{"compound": "tetragonal AuLaY", "space_group": "P4/nmm", "method": "DFT-r2SCAN", "interband ε2 (3 eV)": 9.6, "interband ε2 (5 eV)": 6.6}
{"compound": "tetragonal Br3Eu2SbSr", "space_group": "P4/mmm", "method": "r2SCAN+rVV10", "interband ε2 (3 eV)": 2.7, "interband ε2 (5 eV)": 3.6}
{"compound": "cubic CuPdSnY", "space_group": "F-43m", "method": "DFT-r2SCAN", "interband ε2 (3 eV)": 8.8, "interband ε2 (5 eV)": 9.6}
{"compound": "orthorhombic HfPd", "space_group": "Cmcm", "method": "DFT-r2SCAN", "interband ε2 (0.5 eV)": 53, "interband ε2 (0.75 eV)": 55, "interband ε2 (1 eV)": 45, "interband ε2 (1.25 eV)": 34, "interband ε2 (1.5 eV)": 29, "interband ε2 (2 eV)": 17}
{"compound": "tetragonal AgCu3", "space_group": "P4/mmm", "method": "DFT-r2SCAN", "interband ε2 (3 eV)": 5.7, "interband ε2 (5 eV)": 5.4}
{"compound": "cubic AuLi3", "space_group": "Fm-3m", "method": "DFT-r2SCAN", "interband ε2 (0.5 eV)": 22, "interband ε2 (0.75 eV)": 50, "interband ε2 (1 eV)": 57, "interband ε2 (1.25 eV)": 25, "interband ε2 (1.5 eV)": 13, "interband ε2 (2 eV)": 3.5}
{"compound": "monoclinic Nb8RhTi2", "space_group": "C2/m", "method": "DFT-r2SCAN", "interband ε2 (0.5 eV)": 173, "interband ε2 (0.75 eV)": 89, "interband ε2 (1 eV)": 54, "interband ε2 (1.25 eV)": 40, "interband ε2 (1.5 eV)": 32, "interband ε2 (2 eV)": 21}
{"compound": "tetragonal CrO4Pd", "space_group": "I41md", "method": "DFT-r2SCAN", "interband ε2 (0.5 eV)": 22, "interband ε2 (0.75 eV)": 10, "interband ε2 (1 eV)": 4.9, "interband ε2 (1.25 eV)": 6.0, "interband ε2 (1.5 eV)": 8.0, "interband ε2 (2 eV)": 7.4}
{"compound": "D019 InSc3", "method": "DFT-r2SCAN", "interband ε2 (3 eV)": 11, "interband ε2 (5 eV)": 8.6}
{"compound": "trigonal Au2CsKTe2", "space_group": "P-3m1", "method": "r2SCAN+rVV10", "interband ε2 (0.5 eV)": 14, "interband ε2 (0.75 eV)": 7.8, "interband ε2 (1 eV)": 5.7, "interband ε2 (1.25 eV)": 4.5, "interband ε2 (1.5 eV)": 3.9, "interband ε2 (2 eV)": 3.4}
{"compound": "LaAgSi", "space_group": "P63mc", "method": "DFT-r2SCAN", "interband ε2 (3 eV)": 11, "interband ε2 (5 eV)": 7.7}
{"compound": "La6RhP2S3", "space_group": "C2/m", "method": "r2SCAN+rVV10", "interband ε2 (3 eV)": 8.1, "interband ε2 (5 eV)": 7.6}
{"compound": "rhombohedral Pd3Se4", "space_group": "R-3m", "method": "r2SCAN+rVV10", "interband ε2 (3 eV)": 6.5, "interband ε2 (5 eV)": 4.4}
{"compound": "Fe2GeSi", "space_group": "P4/mmm", "method": "DFT-r2SCAN", "interband ε2 (3 eV)": 17, "interband ε2 (5 eV)": 8.6}
{"compound": "tetragonal Al2BaCu2", "space_group": "I4/mmm", "method": "DFT-r2SCAN", "interband ε2 (3 eV)": 8.7, "interband ε2 (5 eV)": 4.8}
{"compound": "HfTiAs2Te2", "space_group": "Imm2", "method": "DFT-r2SCAN", "interband ε2 (0.5 eV)": 26, "interband ε2 (0.75 eV)": 22, "interband ε2 (1 eV)": 27, "interband ε2 (1.25 eV)": 39, "interband ε2 (1.5 eV)": 24, "interband ε2 (2 eV)": 18}
{"compound": "orthorhombic Ge4LaPt2Y", "space_group": "Immm", "method": "DFT-r2SCAN", "interband ε2 (3 eV)": 14, "interband ε2 (5 eV)": 9.4}
{"compound": "hexagonal AlMn3Zr2", "space_group": "P63/mmc", "method": "DFT-r2SCAN", "interband ε2 (0.5 eV)": 65, "interband ε2 (0.75 eV)": 49, "interband ε2 (1 eV)": 39, "interband ε2 (1.25 eV)": 34, "interband ε2 (1.5 eV)": 32, "interband ε2 (2 eV)": 22}
{"compound": "monoclinic Ga4La3Rh2", "space_group": "C2/m", "method": "DFT-r2SCAN", "interband ε2 (3 eV)": 12, "interband ε2 (5 eV)": 7.4}
{"compound": "tetragonal Al4PdRh5", "space_group": "P4/mmm", "method": "DFT-r2SCAN", "interband ε2 (0.5 eV)": 58, "interband ε2 (0.75 eV)": 44, "interband ε2 (1 eV)": 36, "interband ε2 (1.25 eV)": 32, "interband ε2 (1.5 eV)": 25, "interband ε2 (2 eV)": 18}
{"compound": "tetragonal AuBaGe2Sn", "space_group": "I4mm", "method": "DFT-r2SCAN", "interband ε2 (0.5 eV)": 51, "interband ε2 (0.75 eV)": 37, "interband ε2 (1 eV)": 26, "interband ε2 (1.25 eV)": 26, "interband ε2 (1.5 eV)": 22, "interband ε2 (2 eV)": 16}
{"compound": "monoclinic BiLa3NSe", "space_group": "P21/m", "method": "r2SCAN+rVV10", "interband ε2 (0.5 eV)": 14, "interband ε2 (0.75 eV)": 8.0, "interband ε2 (1 eV)": 5.7, "interband ε2 (1.25 eV)": 4.0, "interband ε2 (1.5 eV)": 4.5, "interband ε2 (2 eV)": 6.4}
{"compound": "orthorhombic HfIrTi", "space_group": "Imma", "method": "DFT-r2SCAN", "interband ε2 (3 eV)": 19, "interband ε2 (5 eV)": 12}
{"compound": "rhombohedral Mg2Pd2Zn15", "space_group": "R-3m", "method": "DFT-r2SCAN", "interband ε2 (3 eV)": 12, "interband ε2 (5 eV)": 3.9}